At the optB86b-vdW level, a sheet of r-BN (space group R3m) (4 layers) (remark: doubtful) shows an IP of 5.6 eV.